First-principles data

Calculations on tetragonal Mn8Al9Ge7 in P4mm, no. 99 (double counting: fixed, bands: r2scan, kelvin: 600) with r2SCAN+DMFT at 600 K with a fixed double counting, paramagnetic yield a paramagnet's gap by DMFT of 0.0 eV, a paramagnet's largest lasting local moment along one axis by DMFT of 1.99 μB and a largest instantaneous local moment along one axis by DMFT of 2.60 μB.
Calculations on Mo3Mn3C in Fd-3m (double counting: fixed, bands: pbesol, kelvin: 600) with PBEsol+DMFT at 600 K with a fixed double counting, paramagnetic yield a paramagnet's gap by DMFT of 0.0 eV, a mass enhancement by DMFT of 1.49, an electronic heat capacity coefficient γ by DMFT, per formula unit of 30.6 mJ/(mol K²), a paramagnet's largest lasting local moment along one axis by DMFT of 0.55 μB and a largest instantaneous local moment along one axis by DMFT of 2.09 μB.
Calculations on tetragonal Nb3MnC in P4/nmm, no. 129 (double counting: fixed, kelvin: 600) with r2SCAN+DMFT at 600 K with a fixed double counting, paramagnetic yield a paramagnet's gap by DMFT of 0.0 eV and a largest instantaneous local moment along one axis by DMFT of 2.46 μB.
With PBEsol+DMFT at 600 K with a fixed double counting, paramagnetic, we obtain for tetragonal MnBe3 in P-4m2, no. 115 a paramagnet's gap by DMFT of 0.0 eV, a mass enhancement by DMFT of 3.09, an electronic heat capacity coefficient γ by DMFT, per formula unit of 20.4 mJ/(mol K²), a largest instantaneous local moment along one axis by DMFT of 2.47 μB and a paramagnet's largest lasting local moment along one axis by DMFT of 1.71 μB.
With PBEsol+DMFT at 600 K with a fixed double counting, paramagnetic, we obtain for orthorhombic ScNi2Pd4 in Cmmm, no. 65 (double counting: fixed, bands: pbesol, kelvin: 600) a paramagnet's gap by DMFT of 0.0 eV, a mass enhancement by DMFT of 2.58, an electronic heat capacity coefficient γ by DMFT, per formula unit of 64.1 mJ/(mol K²), a paramagnet's largest lasting local moment along one axis by DMFT of 0.57 μB and a largest instantaneous local moment along one axis by DMFT of 1.06 μB.
Calculations on cubic HfZrFe4 in F-43m, no. 216 (double counting: fixed, bands: pbesol, kelvin: 600) with PBEsol+DMFT at 600 K with a fixed double counting, paramagnetic yield a paramagnet's gap by DMFT of 0.0 eV, a mass enhancement by DMFT of 2.15, an electronic heat capacity coefficient γ by DMFT, per formula unit of 66.5 mJ/(mol K²), a paramagnet's largest lasting local moment along one axis by DMFT of 0.95 μB and a largest instantaneous local moment along one axis by DMFT of 2.04 μB.
Calculations on Ti2Cr2AlC3 MAX phase (double counting: fixed, bands: pbesol, kelvin: 600) with PBEsol+DMFT at 600 K with a fixed double counting, paramagnetic yield a paramagnet's gap by DMFT of 0.0 eV, a mass enhancement by DMFT of 1.90, an electronic heat capacity coefficient γ by DMFT, per formula unit of 21.7 mJ/(mol K²), a paramagnet's largest lasting local moment along one axis by DMFT of 0.90 μB and a largest instantaneous local moment along one axis by DMFT of 2.13 μB.
With PBEsol+DMFT at 600 K with a fixed double counting, paramagnetic, we obtain for rhombohedral Co2NiCu5 in R-3m, no. 166 (double counting: fixed, bands: pbesol, kelvin: 600) a paramagnet's gap by DMFT of 0.0 eV, a mass enhancement by DMFT of 2.40, an electronic heat capacity coefficient γ by DMFT, per formula unit of 90.1 mJ/(mol K²), a paramagnet's largest lasting local moment along one axis by DMFT of 1.00 μB and a largest instantaneous local moment along one axis by DMFT of 1.65 μB.